Simulation summary

Pb2ZrSnO6 in P4/mmm / G0W0+BSE / median energy of optical excitations: 5.631 eV
andalusite (Al2SiO5), external pressure of 16 GPa / LAK / median energy of optical excitations: 15.13 eV
SiCl4 in I-43m / rev-vdW-DF2 / median energy of optical excitations: 9.976 eV
Sb2S2Se in Immm / mBJ / median energy of optical excitations: 2.091 eV
ordered Cd0.2Hg0.6Mg0.2Se in Imm2, external pressure of 3 GPa / r2SCAN / median energy of optical excitations: 4.158 eV
MgGa2SnN4 in Amm2 / MS1 / median energy of optical excitations: 6.353 eV
cubic Si3N4, under biaxial strain of -1.5% in the (111) plane / r2SCAN / median energy of optical excitations: 11.39 eV / strain energy: 10.85 meV per atom / average in-plane normal stress (+ tensile, − compressive): -13.87 GPa
Pd3ZnO6 in Cmmm, -1.5% [010] uniaxial strain / mBJ / median energy of optical excitations: 3.406 eV